Compound; Case; Method; Remark; Result
amorphous 2:1:1 indium-gallium-zinc oxide; "In atom (bonded to 5 O; to 6 O without the defect; 3.53 Å from the defect) at an O vacancy (charge +2; the missing O was bonded to 3 In; nearest metals In at 2.2 Å, In at 2.5 Å, Ga at 2.7 Å, Zn at 2.7 Å and Zn at 2.8 Å)"; r2SCAN; "not checked against measurements; a learned potential made the glass; includes a lasting rearrangement of the glass; without the cell's charged background, about 0.2 eV higher per unit of positive charge; with the core hole its sign may differ"; "initial-state In 1s binding-energy shift (relative to its element's mean in the defect-free film) 0.27 eV; initial-state In 1s binding-energy shift (relative to the same atom without the defect) 0.23 eV"
indium gallium oxide (amorphous, 1 In per 1 Ga); "In atom (bonded to 7 O; 3.96 Å from the defect) at an O vacancy (charge 0; the missing O was bonded to 1 In and 2 Ga; nearest metals Ga at 1.4 Å, Ga at 1.6 Å, In at 2.6 Å, In at 3.8 Å and In at 3.9 Å)"; r2SCAN; "not checked against measurements; a learned potential made the glass; with the core hole its sign may differ"; "initial-state In 1s binding-energy shift (relative to its element's mean in the defect-free film) 0.03 eV; initial-state In 1s binding-energy shift (relative to the same atom without the defect) -0.19 eV"
amorphous-phase In2O3; "In atom (bonded to 5 O; to 6 O without the defect; 2.80 Å from the defect) at an O vacancy holding one H (charge +1; as H on metal; the missing O was bonded to 3 In; nearest metals In at 2.3 Å, In at 2.7 Å, In at 2.8 Å, In at 2.8 Å and In at 3.6 Å)"; r2SCAN; "not checked against measurements; a learned potential made the glass; without the cell's charged background, about 0.2 eV higher per unit of positive charge; with the core hole its sign may differ"; "initial-state In 1s binding-energy shift (relative to its element's mean in the defect-free film) 0.40 eV; initial-state In 1s binding-energy shift (relative to the same atom without the defect) 0.37 eV"
amorphous In-Zn oxide (In:Zn = 1:5); "In atom (bonded to 5 O; 3.43 Å from the defect) at an O vacancy holding one H (charge -1; as H on metal; the missing O was bonded to 4 Zn; nearest metals Zn at 1.8 Å, Zn at 1.9 Å, Zn at 2.4 Å, Zn at 2.6 Å and Zn at 3.2 Å)"; r2SCAN; "not checked against measurements; a learned potential made the glass; it may ionize in a larger cell; metals trap two of the electrons, and in HSE06 such forms are almost never as stable as charge +1; without the cell's charged background, about 0.2 eV higher per unit of positive charge; with the core hole its sign may differ"; "initial-state In 1s binding-energy shift (relative to its element's mean in the defect-free film) 0.49 eV; initial-state In 1s binding-energy shift (relative to the same atom without the defect) 0.04 eV"
indium zinc oxide (amorphous, 2 In per 1 Zn); "In atom (bonded to 6 O; 2.74 Å from the defect) at an O vacancy holding two H (charge +2; as one H on metal and a hydroxyl; the missing O was bonded to 2 In and 2 Zn; nearest metals In at 2.0 Å, Zn at 2.1 Å, In at 2.7 Å, Zn at 3.3 Å and Zn at 3.4 Å)"; r2SCAN; "not checked against measurements; a learned potential made the glass; without the cell's charged background, about 0.2 eV higher per unit of positive charge; with the core hole its sign may differ"; "initial-state In 1s binding-energy shift (relative to its element's mean in the defect-free film) -0.17 eV; initial-state In 1s binding-energy shift (relative to the same atom without the defect) 0.15 eV"
amorphous 10:1:1 indium-gallium-zinc oxide; "In atom (bonded to 6 O; 3.84 Å from the defect) at interstitial H (charge +1; as a hydroxyl; nearest metals In at 2.6 Å, In at 2.7 Å, In at 2.7 Å, Ga at 2.9 Å and In at 3.0 Å)"; r2SCAN; "not checked against measurements; a learned potential made the glass; without the cell's charged background, about 0.2 eV higher per unit of positive charge; with the core hole its sign may differ"; "initial-state In 1s binding-energy shift (relative to its element's mean in the defect-free film) 0.10 eV; initial-state In 1s binding-energy shift (relative to the same atom without the defect) -0.01 eV"
amorphous 1:3:2 indium-gallium-zinc oxide; "In atom (with a share of the trapped electrons; neighbours O at 2.12, 2.18, 2.38 and 2.42 Å; nearest metal Ga at 2.64 Å; 2.2 Å from the defect) at an O vacancy holding one H (charge -1; as H on metal; the missing O was bonded to 1 In and 3 Ga; nearest metals Ga at 1.8 Å, Ga at 2.2 Å, In at 2.2 Å, Ga at 2.4 Å and Ga at 3.0 Å)"; r2SCAN; "not checked against measurements; a learned potential made the glass; metals trap two of the electrons, and in HSE06 such forms are almost never as stable as charge +1; includes a lasting rearrangement of the glass; without the cell's charged background, about 0.2 eV higher per unit of positive charge; with the core hole its sign may differ"; "initial-state In 1s binding-energy shift (relative to its element's mean in the defect-free film) 0.11 eV; initial-state In 1s binding-energy shift (relative to the same atom without the defect) -0.03 eV"
amorphous 3:1:1 indium-gallium-zinc oxide; "In atom (bonded to 5 O and 1 H; to 6 O without the defect; 2.01 Å from the defect) at an O vacancy holding one H (charge -1; as H on metal; the missing O was bonded to 2 In and 2 Zn; nearest metals Zn at 2.0 Å, In at 2.3 Å, In at 2.4 Å, Ga at 2.5 Å and Zn at 2.6 Å)"; r2SCAN; "not checked against measurements; a learned potential made the glass; it may ionize in a larger cell; metals trap two of the electrons, and in HSE06 such forms are almost never as stable as charge +1; without the cell's charged background, about 0.2 eV higher per unit of positive charge; with the core hole its sign may differ"; "initial-state In 1s binding-energy shift (relative to its element's mean in the defect-free film) 0.17 eV; initial-state In 1s binding-energy shift (relative to the same atom without the defect) 0.33 eV"
amorphous In-Ga-Zn oxide (In:Ga:Zn = 5:1:3); "In atom (bonded to 6 O; 2.16 Å from the defect) at an O vacancy (charge +2; the missing O was bonded to 4 In; nearest metals In at 2.2 Å, In at 2.4 Å, In at 2.4 Å, In at 2.4 Å and Zn at 3.6 Å)"; r2SCAN; "not checked against measurements; a learned potential made the glass; without the cell's charged background, about 0.2 eV higher per unit of positive charge; with the core hole its sign may differ"; "initial-state In 1s binding-energy shift (relative to its element's mean in the defect-free film) 0.30 eV; initial-state In 1s binding-energy shift (relative to the same atom without the defect) 0.03 eV"
amorphous In-Zn oxide (In:Zn = 5:1); "In atom (bonded to 6 O; 2.62 Å from the defect) at interstitial H (charge -1; as H on metal; nearest metals In at 1.8 Å, In at 2.6 Å, In at 2.7 Å, In at 3.0 Å and In at 3.1 Å)"; r2SCAN; "not checked against measurements; a learned potential made the glass; usually not the lowest form at this charge; without the cell's charged background, about 0.2 eV higher per unit of positive charge; with the core hole its sign may differ"; "initial-state In 1s binding-energy shift (relative to its element's mean in the defect-free film) -0.28 eV; initial-state In 1s binding-energy shift (relative to the same atom without the defect) 0.17 eV"
amorphous 2:1:2 indium-gallium-zinc oxide; "In atom (with a share of the trapped electrons; neighbours O at 2.10, 2.23, 2.36 and 2.37 Å; nearest metal Zn at 2.81 Å; 5.36 Å from the defect) at interstitial H (charge -1; as a hydroxyl; nearest metals Ga at 2.5 Å, Ga at 2.6 Å, Zn at 2.7 Å, Zn at 2.7 Å and Zn at 3.0 Å)"; r2SCAN; "not checked against measurements; a learned potential made the glass; it may ionize in a larger cell; metals trap two of the electrons, and in HSE06 such forms are almost never as stable as charge +1; includes a lasting rearrangement of the glass; without the cell's charged background, about 0.2 eV higher per unit of positive charge; with the core hole its sign may differ"; "initial-state In 1s binding-energy shift (relative to its element's mean in the defect-free film) 0.15 eV; initial-state In 1s binding-energy shift (relative to the same atom without the defect) -0.09 eV"
amorphous In-Ga-Zn oxide (In:Ga:Zn = 4:1:1); "In atom (bonded to 6 O; 3.24 Å from the defect) at an O vacancy holding one H (charge +1; as H on metal; the missing O was bonded to 3 In and 1 Ga; nearest metals In at 2.2 Å, In at 2.3 Å, Zn at 2.8 Å, In at 2.8 Å and Ga at 3.3 Å)"; r2SCAN; "not checked against measurements; a learned potential made the glass; without the cell's charged background, about 0.2 eV higher per unit of positive charge; with the core hole its sign may differ"; "initial-state In 1s binding-energy shift (relative to its element's mean in the defect-free film) 0.15 eV; initial-state In 1s binding-energy shift (relative to the same atom without the defect) -0.28 eV"
amorphous InGaZnO4 of low density (4.75 g/cm³); "In atom (bonded to 5 O; 3.04 Å from the defect) at interstitial H (charge -1; as a hydroxyl; nearest metals Ga at 2.3 Å, Zn at 2.4 Å, In at 2.6 Å, Zn at 2.9 Å and In at 3.0 Å)"; r2SCAN; "not checked against measurements; a learned potential made the glass; metals trap two of the electrons, and in HSE06 such forms are almost never as stable as charge +1; without the cell's charged background, about 0.2 eV higher per unit of positive charge; with the core hole its sign may differ"; "initial-state In 1s binding-energy shift (relative to its element's mean in the defect-free film) 0.08 eV; initial-state In 1s binding-energy shift (relative to the same atom without the defect) -0.10 eV"
indium gallium oxide (amorphous, 3 In per 1 Ga); "In atom (bonded to 5 O; 3.95 Å from the defect) at interstitial H (charge -1; as H on metal; nearest metals In at 1.8 Å, In at 2.1 Å, In at 3.1 Å, In at 3.5 Å and In at 3.7 Å)"; r2SCAN; "not checked against measurements; a learned potential made the glass; usually not the lowest form at this charge; without the cell's charged background, about 0.2 eV higher per unit of positive charge; with the core hole its sign may differ"; "initial-state In 1s binding-energy shift (relative to its element's mean in the defect-free film) 0.12 eV; initial-state In 1s binding-energy shift (relative to the same atom without the defect) -0.04 eV"
amorphous In-Ga-Zn oxide (In:Ga:Zn = 3:1:2); "In atom (neighbours O at 2.08, 2.10, 2.12, 2.18 and 2.19 Å; nearest metal Zn at 3.04 Å), defect-free, quenched sample 6"; r2SCAN; "not checked against measurements; a learned potential made the glass"; initial-state In 1s binding-energy shift (relative to its element's mean in the defect-free film) -0.15 eV
indium zinc oxide (amorphous, 1 In per 1 Zn); "In atom (bonded to 6 O; to 5 O without the defect; 2.71 Å from the defect) at interstitial H (charge -1; as a hydroxyl; nearest metals In at 2.6 Å, In at 2.7 Å, In at 2.7 Å, Zn at 2.9 Å and Zn at 3.1 Å)"; r2SCAN; "not checked against measurements; a learned potential made the glass; metals trap two of the electrons, and in HSE06 such forms are almost never as stable as charge +1; includes a lasting rearrangement of the glass; without the cell's charged background, about 0.2 eV higher per unit of positive charge; with the core hole its sign may differ"; "initial-state In 1s binding-energy shift (relative to its element's mean in the defect-free film) -0.17 eV; initial-state In 1s binding-energy shift (relative to the same atom without the defect) -0.20 eV"